DFT results

Formula  Space group  Method  Remark  Mixing enthalpy with respect to P-3m1 Zr2C and P-3m1 Ta2C [meV per atom]
TaZrC  P2/m  LDA  doubtful: it includes the strain energy of another functional's geometry  46.41